At the HSEsol level, the neutral Ti vacancy in Ti2Ir2In in P4/mbm (supercell of 30 atoms) shows a near-Fermi-level density of states (DOS, window half-width ≈ 0.4 eV) of 0.524 states/eV per atom. At the r²SCAN level, Sb substituting for Ca in Sr3Ca3SnS8 in R-3m (substitution level 1/6) shows a unit cell dimension a of 8.152 angstrom, a c-axis lattice parameter of 20.49 angstrom, an average nearest-neighbor distance at the 6-coordinate dopant site of 2.811 angstrom and a change in cell volume per atom of -0.320 %. At the r²SCAN level, the neutral Te vacancy (6-fold site) in La4Te7 in Cmm2 (supercell of 33 atoms) shows a near-Fermi-level density of states (DOS, window half-width ≈ 0.4 eV) of 0.198 states/eV per atom. At the GGA-PBEsol level, the (110) Ti2WNi surface in P4/mmm (4.4 Å thin film) shows a surface formation energy of 2.4 J/m^2. According to SevenNet-l3i5 (machine-learned potential), CsNa5Bi2 in P3m1 (remark: doubtful: it relaxed to a cell whose proportions differ from the given one's by over 8%) has an average volume per atom of 41 Å³ per atom. According to optB88-vdW, the (010) Fe4Co surface in Fmmm (5.9 Å thin film) has a near-Fermi-level density of states (DOS, window half-width ≈ 0.2 eV) of 1.014 states/eV per atom, a spin polarisation near the Fermi level of -40.58 % and a largest single-site spin moment (m_max) of 2.723 μ_B. According to GGA-PBEsol, AgCu4 in P4/nmm has a near-Fermi-level density of states (DOS, window half-width ≈ 0.4 eV) of 0.302 states/eV per atom. According to GGA-PBEsol, Zr2Fe8Si3Ge in Amm2 has a mean nearest-neighbour (NN) distance of germanium for a coordination number of 6 of 2.358 angstrom. At the GGA-PBEsol level, N substituting for C (site 1 of 3) in ZrTi5C6 in P-3m1 (substitution level 1/24) shows a near-Fermi-level density of states (DOS, window half-width ≈ 0.4 eV) of 0.168 states/eV per atom. At the r2SCAN+rVV10 level, the (010) surface of Mg2YNi in Cmcm (9.9 Å film) (remark: doubtful: it includes the strain energy of another functional's geometry) shows a surface formation energy of 1.1 J/m^2. According to mBEEF, Sb substituting for Cu in Cu in Fm-3m (1 in 27) (remark: doubtful) has a near-Fermi-level density of states (DOS, window half-width ≈ 0.4 eV) of 0.313 states/eV per atom. At the r²SCAN level, Mn6IrCo in P-6m2 shows a near-Fermi-level density of states (DOS, window half-width ≈ 0.4 eV) of 1.049 states/eV per atom. At the GGA-PBEsol level, Y3Sc3AsS5 in Cm shows a ΔHf of -2.0 eV/atom. At the HISS level, SrMg2Rh2 in P4/mbm shows a calculated bandgap of 0.0 eV. At the r²SCAN level, CoNi4Cu3 in P1 shows an average volume per atom of 11 Å³ per atom. According to GGA-PBEsol, CrRh2 in I41/amd has a calculated bandgap of 0.0 eV.